We ran HSE06 hybrid DFT on tetragonal NbMoF6 (space group P4/mmm) and found that its highest spin moment of any atom is 2.579 μ_B.
We ran HSE06 hybrid DFT on the (001) cubic MgV4S8 surface (space group F-43m) (4.9 Å thick film) (remark: doubtful: the cells may be in different spin or electronic states, so their differences needn't come from the stated change) and found that its highest spin moment of any atom is 1.611 μ_B.